{"formula": "ZrSi₂ (zirconium disilicide)", "sg": "Cmcm", "case": "free-standing [001] nanowire (d = 0.59 nm), 6-atom Zr₂Si₄ repeat unit, axial transport at 300 K", "xc": "r2SCAN meta-GGA", "remark": "not checked against measurements; magnetic here, unlike the bulk, perhaps spuriously", "ballistic conductance (Fermi level shifted by -0.2 eV) [G₀]": 3.10, "ballistic conductance (Fermi level shifted by -0.1 eV) [G₀]": 2.76, "ballistic conductance (Fermi level shifted by +0.1 eV) [G₀]": 2.43, "ballistic conductance (Fermi level shifted by +0.2 eV) [G₀]": 1.73}
{"formula": "Re (rhenium)", "sg": "P6₃/mmc", "case": "free-standing [21̄1̄0] nanowire (d = 1.25 nm), 23-atom repeat unit, axial transport at 300 K", "xc": "PBEsol on rescaled r²SCAN geometries", "remark": "not checked against measurements", "ballistic conductance (Fermi level shifted by -0.2 eV) [G₀]": 17.2, "ballistic conductance (Fermi level shifted by -0.1 eV) [G₀]": 16.4, "ballistic conductance (Fermi level shifted by +0.1 eV) [G₀]": 18.7, "ballistic conductance (Fermi level shifted by +0.2 eV) [G₀]": 17.2}